According to HSE12, VPtAl [F-43m] (remark: doubtful) has a harmonic mean of the directional hole effective masses of 0.529 m_e.
At the r2SCAN meta-GGA level, CaYS2 [P4/mmm] shows a volume per atom of 21.8 A^3/atom.